Computed values

We ran MACE-MPA-0 (machine-learned potential) on rutile SnO2 in P42/mnm (+1% biaxial strain in the (001) plane) and found that its E(ε) − E(0) is 2.017 meV/atom and its avg. in-plane stress (+ = tension) is 2.546 GPa. When MgSn2ZnO4 in Pmmm is calculated with PBE, the ρ_calc is 5.817 g cm⁻³, the mean nearest-neighbor separation is 2.175 Å, the cell parameter a is 3.288 Å, the b lattice parameter is 4.328 Å, the cell parameter along the c axis is 7.846 Å and the average distance from the Sn site to its 6 nearest neighbors is 2.445 Å. When Ba4Bi3 in I-43d (+1.5% biaxial strain in the (111) plane) is calculated with PBEsol, the calculated band gap E_g is 0.0 eV. When Ag2PbGeTe4 in Ama2 (-2.4% biaxial strain in the (001) plane) is calculated with r²SCAN, the cell parameter a is 10.92 Å, the b lattice parameter is 11.17 Å, the cell parameter along the c axis is 8.121 Å, the ρ_calc is 6.743 g cm⁻³, the mean nearest-neighbor separation is 2.701 Å and the shortest Pb–neighbor distance in the first coordination shell is 3.165 Å. When NiAs-type BaO in P63/mmc is calculated with vdW-DF, the volume per atom is 22 Å3/atom. When hexagonal Ni3N (+2% biaxial strain in the (0001) plane, other dimensions held) is calculated with PBE+rVV10L, the calculated band gap E_g is 0.0 eV. We ran PBEsol on CrFePtPd in Pmm2 (+1.12% shear strain between [001] and [010]) and found that its mean nearest-neighbor separation is 2.643 Å, its shortest Fe–neighbor distance in the first coordination shell is 2.643 Å and its distance from Fe to its farthest first-shell neighbor is 2.698 Å. We ran r²SCAN on Pb2SSe in C2/m (+3% biaxial strain in the (001) plane, other dimensions held) and found that its mean nearest-neighbor separation is 3.051 Å, its shortest S–neighbor distance in the first coordination shell is 3.034 Å and its distance from S to its farthest first-shell neighbor is 3.096 Å. We ran WC on rhombohedral Ba2BiSbO6 (+1.6% biaxial strain in the (10-10) plane) and found that its E(ε) − E(0) is 0.879 meV/atom and its avg. in-plane stress (+ = tension) is 1.607 GPa. When Na2S in P63/mmc (at 8 GPa) is calculated with PBEsol+D3(BJ), the m_h* (harmonic average over directions) is 0.532 mₑ. We ran MEAM (force field) on Mn3Ni5 in Im-3m and found that its volume per atom is 11 Å3/atom. We ran PBEsol on Mg2HgSeTe2 in I-4m2 (+3.6% biaxial strain in the (001) plane, other dimensions held) and found that its E(ε) − E(0) is 21.33 meV/atom and its avg. in-plane stress (+ = tension) is 2.849 GPa. When RbW2O6 in Fm-3m (-1.5% biaxial strain in the (001) plane) is calculated with SevenNet-l3i5 (machine-learned potential), the volume per atom is 13 Å3/atom. We ran LDA on CsGaO2 in Fd-3m (at 5 GPa) and found that its calculated direct band gap is 3.525 eV. We ran PBE on CsK3Cl4 in R-3m (-0.8% uniaxial strain along [11-20]) and found that its cell parameter along the c axis is 45.75 Å, its ρ_calc is 2.320 g cm⁻³, its mean nearest-neighbor separation is 3.242 Å, its shortest Cl–neighbor distance in the first coordination shell is 3.211 Å, its distance from Cl to its farthest first-shell neighbor is 3.462 Å and its average lateral strain is 0.245 %. We ran PBEsol on Sn2Ge3Se3Te2 in R3m (-1.2% uniaxial strain along [010]) and found that its cell parameter along the c axis is 51.90 Å, its ρ_calc is 6.220 g cm⁻³, its mean nearest-neighbor separation is 2.806 Å, its shortest Sn–neighbor distance in the first coordination shell is 2.836 Å, its distance from Sn to its farthest first-shell neighbor is 3.116 Å and its average lateral strain is 0.410 %.